Computed values

- Sc substituting for Al at the asymmetric 35.4° grain boundary (1 -4 1)/(-11 -4 5) (Σ27) in L12 Al3Sc, lowest arrangement found, 0.94 antisite atoms per nm²: DFT-r2SCAN (remark: not checked against measurements) segregation energy from a substitutional site in bulk Al3Sc (negative if bound) (mean per antisite atom) -1.62 eV